Calculated properties

formula & case & method & remark & energy of the heaped or upright form less the flat-lying form [eV] \\
\hline
Sb_6 on TiN(111):F, with F in all sites of the next N layer & without surface reaction & r2SCAN+rVV10 & this method missed its lab check; an idealized termination & -1.58 \\
Re_6 cluster on monolayer MoSe2 & without surface reaction & DFT-PBEsol & the same calculation in r2SCAN+rVV10 missed its lab check & -3.34 \\